With r²SCAN, we obtain for an excess Rh atom in non-crystalline Hf2Si2O5N2 (charge +3, mean over cells' lowest sites) (remark: this method missed its lab check; a learned potential made the glass; charge or spin leaves the guest in some cells) a distance between Rh and the closest atom of 1.98 Å. Calculations on an excess Rh atom in non-crystalline Si2N2O (charge 0, mean over cells' lowest sites) with r²SCAN (remark: this method missed its lab check; a learned potential made the glass; the guest binds to a flaw of the glass in some cells) yield a distance between Rh and the closest atom of 2.10 Å.